Calculated properties

Q: What does rev-vdW-DF2//r²SCAN+rVV10 give for the reaction Si-H* + SiMe3(NMe2) → Si-NMe2* + SiHMe3 (ligand's swap with surface hydrogen) on 2×1-reconstructed Si(100) with each dimer atom terminated by one H (1.18 nm² cell) (remark: not checked against measurements)?
A: The E_ads before reaction (negative = bound) is -0.45 eV, the energy of the separated products relative to the separated reactants is -0.07 eV, the reaction energy from separated reactants to adsorbed products, before desorption is -0.35 eV and the energy required to desorb the gaseous product is 0.28 eV.

Task: estimate the rev-vdW-DF2//r²SCAN+rVV10 result for the etch step (*O)3Si(OH) + HCl(g) → (*O)2SiCl(OH) + *OH (HCl breaking the Si-O back bond) on amorphous SiO2 terminated with free OH groups at 1.4 per nm² (at the Si that starts bonded to O at 1.62, O at 1.64, O at 1.64 and O at 1.66 Å, whose 1.66 Å bond breaks, 1.45 nm² cell) (remark: not checked against measurements; one patch of a glass that a learned potential made; one site of one small amorphous model; the surface is metastable, as it has a lower form).
Answer: adsorption energy E_ads before reaction (negative = exothermic) -0.47 eV